Li4Sr3AlP2 [R3m]; DFT (r2SCAN); enthalpy of formation -0.64 eV per atom